Computed values

compound & system & functional & remark & change in zero-point energy from the adsorbed reactant to the transition state [eV] & zero-point energy difference, transition state minus isolated reactants [eV] \\
\hline
fluorinated m-ZrO2(-111) with F density 18.0 nm⁻² & etch step HF(g) → F (on 1 Zr) + H (on 1 O), with the surface's Zr-F and Zr-F formed, and O-Zr and Zr-F parted (HF splitting its H-F bond, starting over Zr and O), 1.33 nm² surface cell & r2SCAN+rVV10 & the saddle covers only a later part of the step; the surface is metastable, as it has a lower form & -0.07 & 0.00 \\